Relaxed structures from a DFT study of Mg on Ga's site next to O on P's site in GaP (F-43m)

They can include metastable forms, forms that only their symmetry keeps from distorting, and reference structures, such as a clean host or a free molecule. Many lattices were held, and may come from another functional. Learned potentials proposed many of the starting structures, and made any amorphous part.

A supercell with the defect (107 Ga, 1 Mg, 1 O and 107 P atoms), relaxed in r2SCAN:
216
Lattice="0 0 16.3558 0 16.3559 0 -16.3559 0 0" pbc="T T T"
Ga -10.914 0 0
Ga -5.45 0.001 -0.001
Ga -13.665 2.692 0.02
Ga -8.177 2.724 0.002
Ga -10.907 5.449 0.004
Ga 0 5.442 0
Ga -5.455 5.454 0
Ga -13.633 8.18 0.002
Ga -8.17 8.186 0.001
Ga -2.723 8.174 0.001
Ga -10.902 10.901 0
Ga 0.001 10.906 0
Ga -8.183 13.633 0.001
Ga -2.653 13.704 0.139
Mg -0.262 16.091 0.265
P -4.021 1.305 1.343
P -15.052 12.336 1.343
P -15.022 1.336 1.375
P -9.544 1.362 1.362
P -12.277 4.079 1.357
P -6.791 4.065 1.365
P -1.36 4.076 1.36
P -14.994 6.813 1.362
P -9.537 6.819 1.364
P -4.088 6.813 1.364
P -1.363 9.54 1.363
P -12.292 9.566 1.365
P -6.798 9.558 1.364
P -9.543 12.269 1.364
P -4.062 12.293 1.393
P -12.281 14.996 1.36
P -6.816 14.993 1.363
O -1.473 14.88 1.477
Ga -13.63 0.044 2.713
Ga -8.183 -0.001 2.723
Ga -16.312 2.727 2.714
Ga -10.909 2.726 2.724
Ga -5.41 2.686 2.722
Ga -13.63 5.447 2.724
Ga -8.169 5.44 2.724
Ga -2.715 5.445 2.715
Ga -10.916 8.188 2.724
Ga -5.452 8.174 2.723
Ga -0.001 8.173 2.723
Ga -13.67 10.947 2.721
Ga -8.182 10.904 2.723
Ga -2.733 10.882 2.734
Ga -10.912 13.642 2.714
Ga -5.474 13.622 2.733
Ga -0.142 13.706 2.65
Ga -2.652 16.216 2.652
P -1.343 1.305 4.021
P -15.052 15.013 4.02
P -12.256 1.362 4.102
P -6.806 1.357 4.079
P -14.993 4.1 4.102
P -9.539 4.086 4.086
P -4.079 4.079 4.078
P -12.269 6.817 4.086
P -6.813 6.811 4.087
P -1.364 6.813 4.088
P -14.999 9.55 4.08
P -9.545 9.543 4.087
P -4.096 9.533 4.096
P -12.277 12.278 4.078
P -6.823 12.26 4.096
P -1.392 12.294 4.062
P -9.543 14.992 4.087
P -4.062 14.963 4.062
Ga -5.432 0.005 5.432
Ga -8.174 2.724 5.448
Ga -2.722 2.687 5.409
Ga -5.447 5.444 5.447
Ga -10.904 5.452 5.45
Ga -13.632 8.182 5.448
Ga -8.18 8.176 5.45
Ga -16.351 10.924 5.432
Ga -10.912 10.909 5.446
Ga -13.67 13.635 5.409
Ga -10.902 0 5.455
Ga 0.001 0.001 5.45
Ga -13.628 2.728 5.45
Ga 0 5.454 5.455
Ga -2.724 8.174 5.452
Ga -5.456 10.9 5.456
Ga -8.182 13.632 5.452
Ga -2.734 13.622 5.474
P -14.994 1.362 6.811
P -9.536 1.361 6.815
P -4.08 1.357 6.806
P -12.266 4.09 6.816
P -6.812 4.087 6.812
P -1.365 4.064 6.791
P -14.995 6.82 6.815
P -9.541 6.815 6.814
P -4.087 6.811 6.813
P -12.269 9.544 6.812
P -6.818 9.538 6.818
P -1.364 9.558 6.798
P -14.999 12.276 6.806
P -9.545 12.269 6.812
P -4.096 12.26 6.823
P -12.291 14.991 6.79
P -6.798 14.992 6.798
P -1.363 14.993 6.816
Ga -8.17 -0.001 8.17
Ga -2.723 -0.001 8.182
Ga -10.903 2.724 8.178
Ga -5.448 2.724 8.174
Ga -0.002 2.723 8.176
Ga -2.723 5.44 8.169
Ga -13.631 5.453 8.178
Ga -8.177 5.451 8.177
Ga -10.905 8.179 8.177
Ga -5.45 8.176 8.18
Ga -0.001 8.185 8.171
Ga -13.632 10.908 8.173
Ga -8.18 10.906 8.18
Ga -2.724 10.904 8.181
Ga -10.916 13.632 8.168
Ga -5.452 13.632 8.181
Ga -0.001 13.632 8.182
Ga -13.633 16.354 8.176
P -12.268 1.361 9.54
P -6.815 1.361 9.535
P -1.362 1.362 9.543
P -14.995 4.088 9.54
P -9.541 4.089 9.541
P -4.086 4.086 9.539
P -12.267 6.815 9.541
P -6.814 6.815 9.541
P -1.364 6.818 9.537
P -14.995 9.541 9.535
P -9.541 9.542 9.541
P -4.087 9.543 9.545
P -12.269 12.27 9.539
P -6.813 12.269 9.545
P -1.364 12.268 9.543
P -14.994 14.994 9.543
P -9.537 14.992 9.537
P -4.088 14.992 9.543
Ga -5.455 0 10.901
Ga 0 0 10.914
Ga -13.637 2.719 10.911
Ga -8.179 2.724 10.903
Ga -2.724 2.726 10.909
Ga -0.004 5.448 10.908
Ga -10.905 5.45 10.905
Ga -5.45 5.452 10.904
Ga -13.632 8.177 10.903
Ga -8.177 8.179 10.905
Ga -2.723 8.187 10.915
Ga -10.904 10.906 10.904
Ga -5.447 10.909 10.911
Ga 0 10.901 10.901
Ga -13.63 13.632 10.909
Ga -8.169 13.632 10.915
Ga -2.715 13.641 10.911
Ga -10.907 16.352 10.907
P -14.997 1.359 12.279
P -9.541 1.361 12.268
P -4.102 1.362 12.256
P -12.268 4.088 12.268
P -6.816 4.09 12.266
P -1.357 4.079 12.277
P -14.995 6.816 12.268
P -9.541 6.815 12.267
P -4.086 6.817 12.269
P -12.266 9.54 12.266
P -6.812 9.544 12.269
P -1.365 9.565 12.291
P -14.993 12.254 12.256
P -9.539 12.27 12.269
P -4.078 12.278 12.276
P -12.277 14.999 12.276
P -6.791 14.991 12.291
P -1.36 14.996 12.28
Ga -8.176 -0.002 13.632
Ga -2.713 0.044 13.629
Ga -10.912 2.719 13.637
Ga -5.45 2.728 13.627
Ga -13.637 5.444 13.637
Ga -2.724 5.447 13.63
Ga -8.179 5.453 13.631
Ga -10.903 8.177 13.631
Ga -5.448 8.182 13.632
Ga -0.002 8.18 13.633
Ga -13.627 10.905 13.627
Ga -8.174 10.908 13.632
Ga -16.312 13.642 13.629
Ga -10.909 13.632 13.629
Ga -0.019 2.691 13.665
Ga -2.722 10.947 13.669
Ga -5.41 13.634 13.669
Ga -13.665 16.336 13.664
P -1.374 1.334 15.022
P -12.279 1.36 14.996
P -6.811 1.363 14.993
P -14.997 4.077 14.997
P -9.541 4.088 14.995
P -4.102 4.1 14.993
P -12.269 6.816 14.995
P -6.815 6.82 14.995
P -1.362 6.812 14.994
P -14.994 9.545 14.993
P -9.535 9.541 14.995
P -4.08 9.55 14.999
P -12.256 12.254 14.993
P -6.806 12.277 14.999
P -15.022 14.981 15.02
P -9.544 14.994 14.994
P -1.343 12.335 15.05
P -4.021 15.013 15.05
Ga -2.713 2.727 16.312
Ga -13.63 13.643 16.311
Ga -5.432 10.924 16.351
